Computed values

Calculations on PtCo3Si4 (Amm2) with MACE-MPA-0 (machine-learned potential) yield a shear modulus (Hill average) of 65.53 GPa, a Young's modulus (Hill average) of 173.6 GPa, a Poisson's ratio (Hill average) of 0.325, a longitudinal speed of sound in a polycrystal of 5.489 km/s, a transverse speed of sound in a polycrystal of 2.797 km/s and an elastic Debye temperature of 407.6 K.

With PET-OMat-S (machine-learned potential), we obtain for WMoRu5Ir (Amm2) a shear modulus (Hill average) of 139.7 GPa, a Young's modulus (Hill average) of 358.9 GPa, a Poisson's ratio (Hill average) of 0.285, a longitudinal speed of sound in a polycrystal of 5.726 km/s, a transverse speed of sound in a polycrystal of 3.142 km/s and an elastic Debye temperature of 429.3 K.

Calculations on YScInN3 (P3m1) with PET-OMat-S (machine-learned potential) yield a shear modulus (Hill average) of 91.88 GPa, a Young's modulus (Hill average) of 231.9 GPa, an elastic constant C11 of 316.1 GPa, an elastic constant C12 of 99.18 GPa, an elastic constant C13 of 80.98 GPa and an elastic constant C33 of 306.1 GPa.

Calculations on niobium monoarsenide (NbAs) (I41md) with PBE yield a shear modulus (Hill average) of 82.29 GPa, a Young's modulus (Hill average) of 211.1 GPa, an elastic constant C11 of 267.5 GPa, an elastic constant C12 of 140.2 GPa, an elastic constant C13 of 111.5 GPa and an elastic constant C33 of 213.9 GPa.

Calculations on Al8PAs6Sb (Pmm2) with PET-OMAD-S (machine-learned potential) yield a shear modulus (Hill average) of 35.74 GPa and a Young's modulus (Hill average) of 90.94 GPa.

Calculations on zirconium orthogermanate (ZrGeO4) (P4/nbm) with PBE+U+D3(BJ)-ATM yield a shear modulus (Hill average) of 74.20 GPa, a Young's modulus (Hill average) of 200.3 GPa, a Poisson's ratio (Hill average) of 0.350, a longitudinal speed of sound in a polycrystal of 7.293 km/s and a transverse speed of sound in a polycrystal of 3.506 km/s.

With PET-MAD-S 1.6 (machine-learned potential), we obtain for Mg7SeSTe5 (Cm) a shear modulus (Hill average) of 14.58 GPa, a Young's modulus (Hill average) of 38.91 GPa, a Poisson's ratio (Hill average) of 0.334, a longitudinal speed of sound in a polycrystal of 4.062 km/s, a transverse speed of sound in a polycrystal of 2.028 km/s and an elastic Debye temperature of 216.2 K.

With MACE-MPA-0 (machine-learned potential), we obtain for Lu2TaNbO8 (C2) a shear modulus (Hill average) of 70.40 GPa, a Young's modulus (Hill average) of 184.0 GPa, a Poisson's ratio (Hill average) of 0.307, a longitudinal speed of sound in a polycrystal of 5.418 km/s, a transverse speed of sound in a polycrystal of 2.858 km/s and an elastic Debye temperature of 414.7 K.